Calculated properties

4H-SiC (P63mc), neutral Ag interstitial, 72-atom cell, from the pure elements by DFT-LDA (remark: doubtful: it includes the strain energy of another functional's geometry) -> energy of formation 9.85 eV
Hf₄ZrTiN₆ (P3), neutral zirconium-on-hafnium antisite (site 2 of 2), 36-atom cell, from the pure elements by r2SCAN+SOC (remark: doubtful: it includes the strain energy of another functional's geometry) -> energy of formation -0.04 eV
SrRh₆GeAs₃ (P-6m2), neutral germanium-on-arsenic antisite, 33-atom cell, from the pure elements by MACE-MPA-0 (machine-learned potential) -> energy of formation -0.07 eV
YHf₂Zr₃N₆ (P-1), neutral nitrogen self-interstitial, 36-atom cell, from the pure elements by SCAN+rVV10 (remark: doubtful: it includes the strain energy of another functional's geometry) -> energy of formation 2.15 eV
TiTaNb (P3m1), neutral Ta-on-Nb antisite, 27-atom cell, from the pure elements by HSE06 hybrid DFT (remark: doubtful: it includes the strain energy of another functional's geometry) -> energy of formation 0.06 eV
PtCu₆Zn (P4/mmm), neutral vacant copper site (site 1 of 2), 32-atom cell, from the pure elements by DFT-LDA (remark: doubtful: it includes the strain energy of another functional's geometry) -> energy of formation 1.78 eV
TiSn₃S₅Se₃ (P1), neutral vacant selenium site (site 1 of 3), 24-atom cell, from the pure elements by SevenNet-l3i5 (machine-learned potential) (remark: doubtful: it includes the strain energy of another functional's geometry) -> energy of formation 0.85 eV
IrCo₂Al₄ (R-3m), neutral interstitial nitrogen, 28-atom cell, from the pure elements by r2SCAN meta-GGA -> energy of formation 0.60 eV
Sr2HfTiO6 (C2/m), neutral F interstitial, 30-atom cell, from the pure elements by r2SCAN meta-GGA -> energy of formation -0.29 eV
InGa₇P₈ (Amm2), neutral indium-on-gallium antisite (site 4 of 4), 32-atom cell, from the pure elements by HSE06 hybrid DFT (remark: doubtful: it includes the strain energy of another functional's geometry) -> energy of formation 0.74 eV
AgAl₆ (R-3m), neutral silver-on-aluminum antisite (site 1 of 3), 28-atom cell, Ag-rich by PET-MAD-S 1.6 (machine-learned potential) -> energy of formation -0.02 eV
TiHf₂NbC₄ (P2/m), neutral interstitial hydrogen, 32-atom cell, from the pure elements by r2SCAN meta-GGA -> energy of formation 1.25 eV
MgSe₂ (R-3m), neutral magnesium-on-selenium antisite, 24-atom cell, Se-rich by PBEsol+D3 (remark: doubtful: it includes the strain energy of another functional's geometry) -> energy of formation 3.47 eV
Sr₆RhGa₂ (P31m), neutral vacant gallium site, 27-atom cell, from the pure elements by r2SCAN meta-GGA -> energy of formation 1.25 eV
GeTe, neutral Ge vacancy in a sheet, 36-atom cell, Ge-rich by r2SCAN meta-GGA -> energy of formation 0.84 eV
K₂NaSbCl₆ (R3), neutral chlorine self-interstitial, 30-atom cell, from the pure elements by r2SCAN+D3(BJ) -> energy of formation 0.30 eV